reaction AlCpI2* → AlCpI* + I* on Al/Cu-terminated η2-CuAl(001) (axes b < c < a) by optB88-vdW//rev-vdW-DF2 (remark: the same calculation in rev-vdW-DF2 missed its lab check; an adsorbate's ring lies on the surface, and has nearly left its metal; the barrier may be too low, as DFT didn't follow the whole path) => forward activation barrier from the adsorbed reactant 0.42 eV
SiH2I2(ads) → SiHI2(ads) + H(ads) on Mo3Si(110) (Si termination, O precoverage 17.0 nm⁻²), periodic surface cell of 1.35 square nanometres by rev-vdW-DF2 (remark: this method missed its lab check on clean surfaces' barriers; the surface itself rearranges; the layer rearranges into a lower form than its reference; it may split as it lands; the layer has a lower arrangement that the search missed; the barrier may be too high, as the path starts above the reactants' lowest state; the saddle has no imaginary mode on a rigid slab; counts from the reactant's rearranged layer; the top may be too high, as its layer is in a higher form than the reactant's; the search may have missed a lower arrangement of the layer; may include a further rebuilding of the surface; the saddle is mainly another motion than the bond's breaking) => forward activation barrier from the adsorbed reactant 1.36 eV
the reaction Al(EtCp)Cl2* → AlCl2* + (EtCp)* on Al/Ru-terminated RuAl(110) by RPBE//rev-vdW-DF2 (remark: an adsorbate's ring lies on the surface, and has nearly left its metal) => forward activation barrier from the adsorbed reactant 0.27 eV
Ti(CH3)Cl2* dissociation to Ti(CH3)Cl* + Cl* on the Ti5Si3(0001) surface exposing both Si and Ti by r2SCAN+rVV10//rev-vdW-DF2 (remark: the same calculation in rev-vdW-DF2 missed its lab check; run without spin, with rev-vdW-DF2's change with spin added; the program warned about an electronic state) => forward activation barrier from the adsorbed reactant 0.42 eV
the reaction Rh(acac)(cod)* → Rh(cyclo[CCH2CH2CHCHCH2CH2CH])(acac)* + H* on Rh(211) precovered with 4.5 Si per nm², 1.78 nm² cell, acac: acetylacetonate, cod: 1,5-cyclooctadiene by rev-vdW-DF2 (remark: this method missed its lab check on clean surfaces' barriers) => forward activation barrier from the adsorbed reactant 0.56 eV, ETS − E(gas-phase reactant) -2.64 eV
MoSi2(110) surface step SiBr2I(a) → SiBr2(a) + I(a) (tetragonal phase, Mo/Si-terminated) by RPBE//rev-vdW-DF2 (remark: further bonds break past the saddle) => forward activation barrier from the adsorbed reactant 0.15 eV
the reaction Ir(Me-amd)(CO)2* → Ir(Me-amd)(CO)* + CO* on Ir(111) precovered with 11.2 Al per nm², 1.61 nm² cell, Me-amd: N,N'-dimethylacetamidinate by optB88-vdW//rev-vdW-DF2 (remark: the same calculation in rev-vdW-DF2 missed its lab check on clean surfaces' barriers; the surface itself rearranges; an adsorbed state may be short-lived; the barrier may be far too high, as the path may not begin at the reactant's lowest pose; the search may have missed a lower arrangement of the layer) => forward activation barrier from the adsorbed reactant 1.65 eV
reaction OH* → H* + O* on Al/Cu-terminated θ-CuAl2(101) by r2SCAN+rVV10//rev-vdW-DF2 (remark: the same calculation in rev-vdW-DF2 missed its lab check) => forward activation barrier from the adsorbed reactant 0.93 eV
the reaction Ru(CH2CHCHCH2)(CO)3* → Ru(CH2CHCHCH)(CO)3* + H* on Ru(0001) precovered with 7.5 CO per nm², 1.59 nm² cell by optB88-vdW//rev-vdW-DF2 (remark: the same calculation in rev-vdW-DF2 missed its lab check on clean surfaces' barriers) => forward activation barrier from the adsorbed reactant 0.98 eV, ETS − E(gas-phase reactant) -1.86 eV
reaction AlH(iPr-amd)* → Al(iPr-amd)* + H* on Co(0001), iPr-amd: N,N'-diisopropylacetamidinate by r2SCAN+rVV10//rev-vdW-DF2 (remark: the same calculation in rev-vdW-DF2 missed its lab check; its magnetic state may differ from rev-vdW-DF2's) => forward activation barrier from the adsorbed reactant 0.45 eV
AlHCl2_ads → AlHCl_ads + Cl_ads on aluminum-terminated Ni2Al3(10-11) by RPBE//rev-vdW-DF2 => forward activation barrier from the adsorbed reactant 0.31 eV, ETS − E(gas-phase reactant) -1.39 eV
reaction NiCp(NO)* → Ni(cyclo[CCHCHCHCH])(NO)* + H* on Si-terminated NiSi2(111) precovered with 2.6 N(CH3)2 per nm², periodic surface cell of 1.15 square nanometres by r2SCAN+rVV10//rev-vdW-DF2 (remark: the same calculation in rev-vdW-DF2 missed its lab check on clean surfaces' barriers; the barrier may be too low, as DFT didn't follow the whole path) => forward activation barrier from the adsorbed reactant 1.44 eV, ETS − E(gas-phase reactant) -0.06 eV
NbCl5(ads) → NbCl4(ads) + Cl(ads) on NbSi2(10-12) (Si termination, Nb precoverage 16.9 nm⁻²), periodic surface cell of 1.53 square nanometres by RPBE//rev-vdW-DF2 (remark: the surface itself rearranges; the layer rearranges into a lower form than its reference; an adsorbed state may be short-lived; it may split as it lands; counts from the reactant's rearranged layer; the top may be too high, as its layer is in a higher form than the reactant's; the layer is metastable; only an estimate, as no saddle converged) => forward activation barrier from the adsorbed reactant 0.18 eV
reaction Ni(EtCp)2* → Ni(cyclo[C(CHCH3)CHCHCHCH])(EtCp)* + H* on Al/Ni-terminated NiAl(110) precovered with 1.8 CH3CH(CH2)CH3 per nm², periodic surface cell of 1.64 square nanometres by r2SCAN+rVV10//rev-vdW-DF2 (remark: the same calculation in rev-vdW-DF2 missed its lab check on clean surfaces' barriers) => forward activation barrier from the adsorbed reactant 0.84 eV
the reaction SiH3Cl* → SiH3* + Cl* on Co/Si-terminated CoSi(100) precovered with 2.6 acac per nm², 1.56 nm² cell, acac: acetylacetonate by rev-vdW-DF2 (remark: this method missed its lab check on clean surfaces' barriers; the barrier may be too high, as the path starts above the reactants' lowest state) => forward activation barrier from the adsorbed reactant 0.67 eV, reverse activation barrier from the separately adsorbed products 0.82 eV, ETS − E(gas-phase reactant) 0.18 eV
reaction AlH3(N(CH3)3)* → AlH3* + N(CH3)3* on Al-terminated Al3Ti(110) precovered with 7.1 CH3 per nm², periodic surface cell of 1.4 square nanometres by optB88-vdW//rev-vdW-DF2 (remark: the same calculation in rev-vdW-DF2 missed its lab check on clean surfaces' barriers; an adsorbed state may be short-lived; the layer has a lower arrangement that the search missed; the search may have missed a lower arrangement of the layer; the layer is metastable) => forward activation barrier from the adsorbed reactant 0.28 eV
the reaction SiHCl3* → SiCl3* + H* on Si-terminated PtSi(011) (axes b < a < c) precovered with 3.8 CH2CHCH2 per nm², 1.58 nm² cell by optB88-vdW//rev-vdW-DF2 (remark: the same calculation in rev-vdW-DF2 missed its lab check on clean surfaces' barriers; the barrier may be too high, as the path starts above the reactants' lowest state) => forward activation barrier from the adsorbed reactant 0.90 eV, ETS − E(gas-phase reactant) 0.30 eV
Hf(NH3)I2* dissociation to Hf(NH2)I2* + H* on the HfN(100) surface exposing both Hf and N by RPBE//rev-vdW-DF2 (remark: the barrier may be too low, as DFT didn't follow the whole path) => forward activation barrier from the adsorbed reactant 0.67 eV
RhCl3* → RhCl2* + Cl* on Si-terminated RhSi(011) (MnP type, b < a < c) with 8.2 I nm⁻² preadsorbed, periodic surface cell of 1.58 square nanometres by r2SCAN+rVV10//rev-vdW-DF2 (remark: the same calculation in rev-vdW-DF2 missed its lab check on clean surfaces' barriers; the layer rearranges into a higher form than its reference, and a lower one may exist; the saddle has no imaginary mode on a rigid slab) => forward activation barrier from the adsorbed reactant 0.70 eV
the reaction SiClF3* → SiF3* + Cl* on Ni/Si-terminated NiSi(010) (axes b < a < c) by optB88-vdW//rev-vdW-DF2 (remark: the same calculation in rev-vdW-DF2 missed its lab check) => forward activation barrier from the adsorbed reactant 0.46 eV, ETS − E(gas-phase reactant) 0.12 eV
dissociation of adsorbed AlH(CH3)2 into adsorbed AlH(CH3) and CH3 on the Al/Ir-terminated IrAl(110) surface bearing 7.8 Cl atoms per nm², periodic surface cell of 1.02 square nanometres by r2SCAN+rVV10//rev-vdW-DF2 (remark: the same calculation in rev-vdW-DF2 missed its lab check on clean surfaces' barriers; an adsorbed state may be short-lived; it may split as it lands; the saddle has no imaginary mode on a rigid slab; the surface itself rearranges; the layer rearranges into a higher form than its reference, and a lower one may exist; the barrier may be too low, as DFT didn't follow the whole path) => forward activation barrier from the adsorbed reactant 0.41 eV
the reaction CH3N(CH2)NH* → CH3N(CH)NH* + H* on Pt(111) by optB88-vdW//rev-vdW-DF2 (remark: the same calculation in rev-vdW-DF2 missed its lab check) => forward activation barrier from the adsorbed reactant 0.63 eV
reaction Ti(N(CH3)2)2Cl2* → Ti(N(CH3)2)Cl2* + N(CH3)2* on Si-terminated C49-TiSi2(021) (axes a < c < b) by optB88-vdW//rev-vdW-DF2 (remark: the same calculation in rev-vdW-DF2 missed its lab check) => forward activation barrier from the adsorbed reactant 0.38 eV, ETS − E(gas-phase reactant) -1.28 eV
reaction Mo(CH2CHCH2)Cp(CO)2* → MoCp(CO)2* + CH2CHCH2* on Mo(110) precovered with 9.1 CO per nm², periodic surface cell of 1.75 square nanometres by r2SCAN+rVV10//rev-vdW-DF2 (remark: the same calculation in rev-vdW-DF2 missed its lab check on clean surfaces' barriers; the barrier may be far too high, as the path may not begin at the reactant's lowest pose) => forward activation barrier from the adsorbed reactant 1.09 eV
Si2Cl6* → SiCl2SiCl3* + Cl* on Si-terminated IrSi(011) (b < a < c) with 10.2 P nm⁻² preadsorbed, periodic surface cell of 1.57 square nanometres by optB88-vdW//rev-vdW-DF2 (remark: the same calculation in rev-vdW-DF2 missed its lab check on clean surfaces' barriers; the saddle has no imaginary mode on a rigid slab; DFT didn't follow the whole path) => forward activation barrier from the adsorbed reactant 0.67 eV, ETS − E(gas-phase reactant) -0.07 eV
reaction Sc(acac)3* → Sc(CH3C(O)CHC(CH2)O)(acac)2* + H* on Al/Sc-terminated Al3Sc(111) precovered with 6.9 H per nm², 2.03 nm² cell, acac: acetylacetonate by rev-vdW-DF2 (remark: this method missed its lab check on clean surfaces' barriers; the search may have missed a lower arrangement of the layer) => forward activation barrier from the adsorbed reactant 0.98 eV, transition-state destabilisation relative to the clean surface, both energies referenced to the gas (positive = less stable) 0.97 eV
AlH(CH3)2(ads) → Al(CH3)2(ads) + H(ads) on Al3Ta(110) (Al termination, Ta precoverage 17.9 nm⁻²), periodic surface cell of 1.4 square nanometres by RPBE//rev-vdW-DF2 (remark: it may split as it lands) => forward activation barrier from the adsorbed reactant 0.11 eV
PF2* dissociation to PF* + F* on the CoSi2(110) surface exposing both Co and Si by rev-vdW-DF2 (remark: this method missed its lab check) => forward activation barrier from the adsorbed reactant 0.60 eV
reaction cyclo[C(CH)CHCHCHCH]* → cyclo[CCHCHCHCH]* + CH* on Si-terminated HfSi(210) (axes b < c < a) by optB88-vdW//rev-vdW-DF2 (remark: the same calculation in rev-vdW-DF2 missed its lab check) => forward activation barrier from the adsorbed reactant 1.63 eV
ZrHF3(ads) → ZrF3(ads) + H(ads) on Al-terminated D023-ZrAl3(110) by RPBE//rev-vdW-DF2 => forward activation barrier from the adsorbed reactant 0.60 eV